DFT (r2SCAN) predicts that intermetallic CaY2Cu3 [P4/mmm, No. 123] has a reflectance at a wavelength of 450 nm of 31 %, a reflectance at a wavelength of 550 nm of 42 %, a reflectance at a wavelength of 633 nm of 50 % and a reflectance at a wavelength of 650 nm of 56 %. DFT (r2SCAN) predicts that the lanthanum palladium phosphide La2Pd8P [Amm2, No. 38] has a reflectance at a wavelength of 450 nm of 54 %, a reflectance at a wavelength of 550 nm of 58 %, a reflectance at a wavelength of 633 nm of 59 % and a reflectance at a wavelength of 650 nm of 58 %. DFT (r2SCAN) gives intermetallic Hf3Au2Al [Fd-3m, No. 227] a reflectance at a wavelength of 450 nm of 50 %, a reflectance at a wavelength of 550 nm of 55 %, a reflectance at a wavelength of 633 nm of 56 % and a reflectance at a wavelength of 650 nm of 56 %. DFT (r2SCAN) gives TiNb3 [Fm-3m] a reflectance at a wavelength of 450 nm of 53 %, a reflectance at a wavelength of 550 nm of 51 %, a reflectance at a wavelength of 633 nm of 56 % and a reflectance at a wavelength of 650 nm of 57 %. DFT (r2SCAN) predicts that intermetallic ZrRhIn [Pnma, No. 62] has a reflectance at a wavelength of 450 nm of 51 %, a reflectance at a wavelength of 550 nm of 53 %, a reflectance at a wavelength of 633 nm of 53 % and a reflectance at a wavelength of 650 nm of 54 %. DFT (r2SCAN) gives intermetallic V5Mo4Ni [P4/mmm, No. 123] a reflectance at a wavelength of 450 nm of 57 %, a reflectance at a wavelength of 550 nm of 58 %, a reflectance at a wavelength of 633 nm of 62 % and a reflectance at a wavelength of 650 nm of 62 %. DFT (r2SCAN) predicts that the chromium manganese arsenide CrMnAs [P4/nmm, No. 129] has a reflectance at a wavelength of 450 nm of 42 %, a reflectance at a wavelength of 550 nm of 44 %, a reflectance at a wavelength of 633 nm of 45 % and a reflectance at a wavelength of 650 nm of 45 %. DFT (r2SCAN) predicts that Ca2AuAl7 [P4mm] has a reflectance at a wavelength of 450 nm of 62 %, a reflectance at a wavelength of 550 nm of 62 %, a reflectance at a wavelength of 633 nm of 60 % and a reflectance at a wavelength of 650 nm of 60 %. DFT (r2SCAN) gives intermetallic NiCu4Zn [C2/m, No. 12] a reflectance at a wavelength of 450 nm of 62 %, a reflectance at a wavelength of 550 nm of 66 %, a reflectance at a wavelength of 633 nm of 67 % and a reflectance at a wavelength of 650 nm of 67 %. DFT (r2SCAN) predicts that Sc5SiS4 [I4/m, No. 87] has a reflectance at a wavelength of 450 nm of 33 %, a reflectance at a wavelength of 550 nm of 32 %, a reflectance at a wavelength of 633 nm of 26 % and a reflectance at a wavelength of 650 nm of 24 %. DFT (r2SCAN) predicts that intermetallic AuZnIn2 [Amm2, No. 38] has a reflectance at a wavelength of 450 nm of 81 %, a reflectance at a wavelength of 550 nm of 84 %, a reflectance at a wavelength of 633 nm of 84 % and a reflectance at a wavelength of 650 nm of 83 %. DFT (r2SCAN) predicts that intermetallic PdPtAu2 [R3m, No. 160] has a reflectance at a wavelength of 450 nm of 59 %, a reflectance at a wavelength of 550 nm of 65 %, a reflectance at a wavelength of 633 nm of 65 % and a reflectance at a wavelength of 650 nm of 65 %.